DFT results

formula  symmetry  case  theory  volume [Å³ per atom]
Bi₂N  #141  -  PBEsol  20.9
RuIrGe2  P4/mmm  -  MACE-MPA-0 (machine-learned potential)  14.2
Ba3NAs  P63/mmc  -  rev-vdW-DF2  31.5
CoGe₂ (cobalt digermanide)  #64  +1.5% (001) biaxial strain  HSE06  14.2
TiCu2Al3  Pm  -  HSE06  14.4
YCuMg₅  #123  -  r²SCAN+rVV10+SOC  22.7
Ba3SrH4N4  Imm2  -  r2SCAN  17.5
MgY₂Zn  #225  -  MS0  24.9